Calculations on Sn5Nb3O12F (space group P63/m) with r2SCAN yield a magnetic moment per atom of 0.00 μB/atom. Calculations on PdPtF6 (space group R-3, No. 148) with r2SCAN0 yield a magnetic moment per atom of 0.25 μB/atom. Experiment gives it a saturation moment per atom of 0.212 μB (LiSbF6 type, 4.2 K, magnetization vs 1/H). Calculations on La2SnTe (space group R-3m, No. 166) with r2SCAN+rVV10 yield a magnetic moment per atom of 0.00 μB/atom. Calculations on K2HfF6 (space group C2/c) with r2SCAN+rVV10 yield a magnetic moment per atom of 0.00 μB/atom. Calculations on Mg2Ag3Ga (space group Cmmm, No. 65) with r2SCAN yield a magnetic moment per atom of 0.00 μB/atom. With HSEsol, we obtain for ordered Cd0.875Zn0.125In2Br4 (space group C2/m, No. 12) a magnetic moment per atom of 0.00 μB/atom. With r2SCAN+rVV10, we obtain for Zn4MnS5 (space group P3m1, No. 156) a magnetic moment per atom of 0.00 μB/atom. With r2SCAN+D4, we obtain for TiTe5 (space group Cmcm) a magnetic moment per atom of 0.00 μB/atom. With r2SCAN, we obtain for Li2BaSnS4 (space group I-42m, No. 121) a magnetic moment per atom of 0.00 μB/atom. Calculations on Sr3SnO5 (space group I4/mcm) with r2SCAN+rVV10 yield a magnetic moment per atom of 0.00 μB/atom. Calculations on BaLu2ZnO5 (space group Pnma, No. 62) with r2SCAN yield a magnetic moment per atom of 0.00 μB/atom. With r2SCAN, we obtain for B2S3 (space group Cmcm) a magnetic moment per atom of 0.00 μB/atom. Calculations on Er5P4Se (space group Immm, No. 71) with r2SCAN (remark: 4f moments left out) yield a magnetic moment per atom of 0.00 μB/atom. Calculations on KBa2Pd (space group P-3m1, No. 164) with r2SCAN+rVV10 yield a magnetic moment per atom of 0.00 μB/atom. Calculations on Gd5Ni2Bi (space group I4/mcm, No. 140) with r2SCAN yield a magnetic moment per atom of 4.93 μB/atom. With r2SCAN+U, we obtain for ZnMn23F48 (space group P1) a magnetic moment per atom of 0.07 μB/atom. With r2SCAN, we obtain for Lu2TiO5 (space group Cmcm, No. 63) a magnetic moment per atom of 0.00 μB/atom. With PBEsol, we obtain for FeSi (space group Pm-3m) a magnetic moment per atom of 0.00 μB/atom. In experiments on FeSi (phase not stated), the saturation moment per atom is 0.1 μB (5 K, disordered alloy, per Fe atom, magnetisation measurements). With rev-vdW-DF2, we obtain for 1T-SnSe2 (space group P-3m1) a magnetic moment per atom of 0.00 μB/atom. Calculations on Ba3Mg8V(PO4)8 (space group P-3, No. 147) with r2SCAN0 (remark: the magnetic order is undecided) yield a magnetic moment per atom of 0.06 μB/atom. With r2SCAN+rVV10, we obtain for NbSeF9 (space group R3, No. 146) a magnetic moment per atom of 0.00 μB/atom. Calculations on MgHfCo4 (space group F-43m, No. 216) with r2SCAN yield a magnetic moment per atom of 0.90 μB/atom. With r2SCAN, we obtain for ZrCu7Al5 (space group Imm2, No. 44) a magnetic moment per atom of 0.00 μB/atom. With r2SCAN, we obtain for cubic Ti2C a magnetic moment per atom of 0.00 μB/atom. With r2SCAN, we obtain for Hf7N8 (space group Fm-3m) a magnetic moment per atom of 0.00 μB/atom. With r2SCAN, we obtain for Ti4Ni2P3 (space group Amm2, No. 38) a magnetic moment per atom of 0.00 μB/atom. With r2SCAN+rVV10, we obtain for monoclinic Nb6C5 a magnetic moment per atom of 0.00 μB/atom. Calculations on LiMnI3 (space group C2/m, No. 12) with r2SCAN+rVV10 yield a magnetic moment per atom of 0.00 μB/atom. With r2SCAN+rVV10, we obtain for Cu7Au (space group P4/mmm, No. 123) a magnetic moment per atom of 0.00 μB/atom. Calculations on Ga16SbAs11P4 (space group I-42m) with r2SCANh yield a magnetic moment per atom of 0.00 μB/atom. With HSE06, we obtain for ordered Mg0.75Zn0.25Te (space group P-43m, No. 215) a magnetic moment per atom of 0.00 μB/atom. Calculations on Rb3AgNb4(PO4)8 (space group P1) with HSE06 yield a magnetic moment per atom of 0.00 μB/atom.